Formula	Space group	System	Theory	Result
Cr6CSe2	C2/m	-	PBEsol	density 7.534 g/cm^3; ⟨dNN⟩ 2.130 Å; a-axis length 10.70 Å; unit cell dimension b 2.987 Å; cell parameter along the c axis 6.654 Å; β (conventional cell) 92.77 deg
orthorhombic IrCuO₄	Cmmm, No. 65	-	revTPSS	magnetic moment 0.16 μ_B/atom
Pb2HfZrO6	Fm-3m	on the lattice of Pb2HfTiO6	HISS	theoretical band gap 4.03 eV
orthorhombic Ta₃Ga₄	Immm, No. 71	-	PBEsol	mean density of states in a window of roughly ±0.2 eV centred on EF 0.507 states/eV per atom
orthorhombic Ti₄Mn₂Rh₄Au₂Al₃Ga	Fmm2, No. 42	under uniaxial strain of -3% in the [010] direction	r2SCAN	mean density of states in a window of roughly ±0.4 eV centred on EF 0.395 states/eV per atom; uniaxial stress (tension positive) -5.728 GPa
monoclinic Zr₂SnTiTe₈	C2/m, No. 12	+1.5% (001) biaxial strain	r²SCAN+D3(BJ)	cell volume per atom 31.9 Å³ per atom
hexagonal BaPtO₃	P6₃22, No. 182	-	M06-HF	theoretical smallest direct gap 10.50 eV
rhombohedral CsOsBr₆	R3̄m, No. 166	under 1 GPa pressure	GAM	highest spin moment of any atom 1.954 Bohr magnetons
tetragonal Co₄Pt₅Cd	P4/mmm, No. 123	-	PBEsol+DMFT	largest paramagnetic-state d-shell local moment at long times 1.390 Bohr magnetons; highest instantaneous on-site magnetic moment of the d electrons 1.842 Bohr magnetons; mass enhancement factor 3.029
monoclinic C₇H₈N₄Se	P2₁, No. 4	-	MACE-MPA-0+D3(BJ) (machine-learned potential)	formation energy from the elements -0.09 eV per atom
Ta4AuC2As	P-6m2	-0.8% biaxial strain in the (0001) plane	optB86b-vdW	mean density of states in a window of roughly ±0.2 eV centred on EF 0.400 states/eV per atom
rhombohedral PtAgSn₆	R3̄, No. 148	-	r2SCAN	formation energy from the elements -0.01 eV per atom